First-principles data

monoclinic MgGa2S4 (C2/c) / r2SCAN / ΔH_f -1.08 eV per atom
orthorhombic Fe3Ni (Cmmm) / r2SCAN (remark: metallic, and in good metals electrons carry most of the heat) / Pugh's ratio B/G 3.46 / longitudinal sound velocity v_L 5.55 km/s / transverse speed of sound 2.53 km/s / mean sound velocity v_m 2.86 km/s / θ_D 377 K / minimal lattice thermal conductivity (k_min) 1.2 W/m·K
orthorhombic La3Pd4Ga4 (Immm) / r2SCAN (remark: elastically unstable) / C44 22.7 GPa / C55 -1.4 GPa / C66 55.0 GPa
tetragonal MnAgZn2 (P4/mmm) / r2SCAN / unscreened free-carrier plasma energy ħω_p 5.92 eV / lowest bulk plasmon energy 11.64 eV / localized surface plasmon resonance quality factor −ε_1/ε_2 at 633 nm 0.96 / solar absorptance α_s (opaque) 29 % / daylight transmittance of a 10 nm film 33 % / width of the hyperbolic region 0.00 eV
orthorhombic HfNb4In (Cmmm) / r2SCAN / reflectance (λ = 450 nm) 48 % / reflectance (λ = 550 nm) 57 % / reflectance (λ = 633 nm) 60 % / reflectance (λ = 650 nm) 60 %
FeNiGe4 (I4/mcm) / r2SCAN / absorption cross section per unit volume of a small sphere in water from 400 to 700 nm 10 μm²/μm³ / absorption cross section per unit volume of a small sphere in water from 700 to 1350 nm 3.2 μm²/μm³
Ca6Ir2Ag (Immm) / r2SCAN / unscreened free-carrier plasma energy ħω_p 2.30 eV / minimum unscreened plasma energy over polarizations 2.17 eV / lowest bulk plasmon energy 10.11 eV / localized surface plasmon resonance quality factor −ε_1/ε_2 at 633 nm 0.39 / solar absorptance α_s (opaque) 43 % / daylight transmittance of a 10 nm film 38 %
tetragonal Ag2MgTiSe4 (I-4) / r2SCAN+rVV10 / rate of change of the band gap with pressure 1.0 meV/GPa / calculated V(dE_g/dV) -0.06 eV / calculated volume deformation potential of the minimum direct band gap -0.58 eV / bulk modulus B 54.8 GPa
tetragonal SrCu2Zn4 (I4/mmm) / r2SCAN / ε_2^inter(0.5 eV) 103 / ε_2^inter(0.75 eV) 54 / ε_2^inter(1 eV) 34 / ε_2^inter(1.25 eV) 29 / ε_2^inter(1.5 eV) 20 / ε_2^inter(2 eV) 15
trigonal K3Cu2NiF9 (P-3m1) / r2SCAN+U / ΔH_f -2.47 eV per atom
Hf2TiAu (P4/mmm) / r2SCAN / reflectance (λ = 450 nm) 54 % / reflectance (λ = 550 nm) 64 % / reflectance (λ = 633 nm) 67 % / reflectance (λ = 650 nm) 66 %
LiBa2Al(CN2)4 (P212121) / r2SCAN / shear modulus μ 19.9 GPa / Young's modulus 52.3 GPa / Poisson's ratio (μ) 0.31 / density 3.22 g/cm^3 / bulk modulus B 44.5 GPa / elastic anisotropy index Aᵁ 0.52